{"compound": "AbC CbA-stacked HfSSe/HfSe2 heterobilayer with HfSSe on top, ordered S-Hf-Se from the bottom", "system": "sites lettered from the bottom, anions in capitals, strained to a common lattice", "method": "LDA", "remark": "not checked against measurements; rough, as the gap is nearly or fully closed", "total energy relative to the AbC AcB stacking [meV per unit cell]": 49.83, "distance from the top atomic plane of the lower layer to the bottom atomic plane of the upper layer [Å]": 3.436, "potential step (top vacuum minus bottom vacuum) [mV]": -98.4}
{"compound": "bilayer of ZrSSe (S-Zr-Se from the bottom) with its upper layer shifted 5/6 of the cell's long diagonal from AbC CbA stacking", "system": "sites lettered from the bottom, anions in capitals, AbC AcB is at 1/3", "method": "r2SCAN+rVV10", "remark": "not checked against measurements", "total energy relative to the AbC AcB stacking [meV per unit cell]": 37.36, "distance from the top atomic plane of the lower layer to the bottom atomic plane of the upper layer [Å]": 3.407, "potential step (top vacuum minus bottom vacuum) [mV]": -158.2}
{"compound": "CdI2-type ZnBr2 layer stacked antiparallel on ZrSe2 in the AbC BaC configuration", "system": "sites lettered from the bottom, anions in capitals, strained to a common lattice", "method": "LDA", "remark": "not checked against measurements; rough, as the gap is nearly or fully closed", "total energy relative to the AbC AcB stacking [meV per unit cell]": 16.12, "distance from the top atomic plane of the lower layer to the bottom atomic plane of the upper layer [Å]": 3.097, "potential step (top vacuum minus bottom vacuum) [mV]": 75.5, "interlayer shear phonon frequency with the layers treated as rigid [cm⁻¹]": 11.5, "rigid-layer breathing mode frequency [cm⁻¹]": 30.2}
{"compound": "AbC CbA-stacked SnSSe/ZrS2 heterobilayer with SnSSe on top, ordered Se-Sn-S from the bottom", "system": "sites lettered from the bottom, anions in capitals, strained to a common lattice", "method": "LDA", "remark": "not checked against measurements", "total energy relative to the AbC AcB stacking [meV per unit cell]": 71.19, "distance from the top atomic plane of the lower layer to the bottom atomic plane of the upper layer [Å]": 3.444, "potential step (top vacuum minus bottom vacuum) [mV]": -138.1}